Q: What does strained cells' stresses (r²SCAN) give for La3Cu3Sb4 (I-43d)?
A: The longitudinal modulus CL as entered in AMSET is 139 GPa.

Q: What does strained cells' stresses (r²SCAN) give for MgSiAsP (Cc, no. 9) (temperature: 600, bands: hse06, carriers: electrons, doping: 19)?
A: The longitudinal modulus CL as entered in AMSET is 119 GPa.